DFT results

crystal  system  method  remark  result
bare (110)-oriented molybdenum surface  ordered monolayer of the thiol C12H10S (R-SH → RS* + ½ H2, R = biphenyl-4-yl), 4.09 molecules per nm², 2 per cell  BEEF-vdW on rev-vdW-DF2 geometries  this kind of calculation missed its lab check; such changes were mostly too negative  work-function modification Δϕ due to the coating -1.39 eV
hydroxylated α-Al2O3(0001) (15.3 bridging OH/nm²)  ordered monolayer of the silanetriol C12H28O3Si (O-H* + R-Si(OH)3 → O-Si(OH)2R* + H2O, R = dodecyl), 3.41 molecules per nm², 2 per cell  r2SCAN+rVV10 on rev-vdW-DF2 geometries  this kind of calculation missed its lab check; such changes were mostly too negative; the silanes aren't cross-linked  ΔΦ (vacuum level shift, no band bending) 1.38 eV
bare (100)-oriented copper surface  ordered monolayer of the thiol C18H38S (R-SH → RS* + ½ H2, R = octadecyl), 4.51 molecules per nm², 2 per cell  BEEF-vdW on rev-vdW-DF2 geometries  this kind of calculation missed its lab check; without the metal adatoms that real thiolates bind; such changes were mostly too negative  work-function modification Δϕ due to the coating -1.74 eV
bare (001)-oriented monoclinic HfO2 surface  ordered monolayer of the carboxylic acid C11H5F17O2 (R-COOH → RCOO* + H*, R = 1H,1H,2H,2H-perfluorodecyl, H* on a surface anion), 3.79 molecules per nm², 1 per cell  BEEF-vdW on rev-vdW-DF2 geometries  this kind of calculation missed its lab check; such changes were mostly too negative; includes a rearrangement of the surface  ΔΦ (vacuum level shift, no band bending) 0.06 eV